- amorphous InGaZnO4 of low density (5.24 g/cm³), O atom (bonded to 1 Ga and 3 Zn; to 1 Ga and 2 Zn without the defect; 2.57 Å from the defect) at an O vacancy with one H 2.6 Å away (charge -1; as H on metal; the missing O was bonded to 2 In and 2 Zn; the metals nearest to the vacant site are In at 1.6 Å, In at 2.0 Å, Zn at 2.2 Å, Zn at 2.3 Å and Ga at 3.4 Å): DFT (r2SCAN) (remark: not checked against measurements; a learned potential made the glass; metals trap two of the electrons, and in HSE06 such forms are almost never as stable as charge +1; without the cell's charged background, about 0.2 eV higher per unit of positive charge; with the core hole its sign may differ) O 1s binding energy shift in the initial-state approximation, relative to the O mean in the pristine film 0.20 eV, initial-state O 1s core-level binding energy shift relative to the same atom in the defect-free structure 0.23 eV
- amorphous In-Ga-Zn oxide (In:Ga:Zn = 2:3:1), O atom (bonded to 1 In, 1 Ga and 2 Zn; 3.26 Å from the defect) at an O vacancy (charge 0; the missing O was bonded to 1 In, 1 Ga and 1 Zn; nearest metals In at 1.8 Å, Ga at 2.0 Å, Zn at 2.2 Å, In at 3.3 Å and In at 3.5 Å): DFT (r2SCAN) (remark: not checked against measurements; a learned potential made the glass; includes a lasting rearrangement of the glass; with the core hole its sign may differ) O 1s binding energy shift in the initial-state approximation, relative to the O mean in the pristine film -0.23 eV, initial-state O 1s core-level binding energy shift relative to the same atom in the defect-free structure -0.12 eV